amorphous In-Ga mixed oxide with a molar In-to-Ga ratio of 1:2, Ga atom (bonded to 4 O; 3.92 Å from the defect) at an O vacancy (charge 0; the missing O was bonded to 3 Ga; nearest metals Ga at 1.6 Å, Ga at 1.7 Å, Ga at 2.3 Å, Ga at 2.9 Å and Ga at 3.1 Å) by LAK on r2SCAN geometries (remark: such values missed their lab check; a learned potential made the glass) -> ⁷¹Ga C_Q -31.3 MHz
reaction Pt(acac)2(g) + 6 H2O(g) → Pt(s) + 10 CO(g) + 13 H2(g), acac: acetylacetonate by ωB97M(2) with measured sublimation enthalpies (remark: the same calculation in ωB97M-V missed its lab check) -> enthalpy of reaction at 298 K 10.14 eV
a bilayer of α-In2Se3-type In2S3 (fourfold side down) on α-In2Se3-type In2S3 (fourfold side up) in AcBbA AbBcA stacking, under a vertical pressure of 2 GPa, sites lettered from the bottom, anions in capitals by rev-vdW-DF2 (remark: not checked against measurements; a layer's own planes slip at some shifts, so it may keep its form only by symmetry) -> energy (enthalpy) relative to AcBbA BcCaB stacking 209.06 meV per unit cell, vertical distance between the nearest atomic planes of adjacent layers 3.400 Å
the second transition state in the aqueous oxidation of the Si-Ge bond of SiH2-Ge on an edge of a ten-atom cage cut from silicon and capped with H, as on a (100) face, with Si elsewhere (a cluster model of SiGe) by HO2⁻, 3 further explicit waters, etchant at 1 mol/L, multistep oxidation; at this point: Ge-O forms, Si-Ge breaks and O-O breaks by B3LYP-D4/C-PCM -> distance between the central Si and the leaving Ge 2.904 Å, imag. freq. (abs. value) 380 cm^-1